compound; symmetry; functional; result
LiBa2OsO6; Fm-3m; r2SCAN meta-GGA; "lowest plasma energy Ep over electric-field directions 1.14 eV; flat-surface absorptance averaged over the solar spectrum 75 %; Q_LSP (−ε′/ε″) at 633 nm 0.00; power reflection coefficient at 633 nm 23 %; visible light transmittance of a film 10 nm thick 66 %; ΔR between polarizations at 633 nm 0 points"
orthorhombic CaIn₂Te₃; Immm, #71; r2SCAN+rVV10; formation energy from the elements -0.84 eV/atom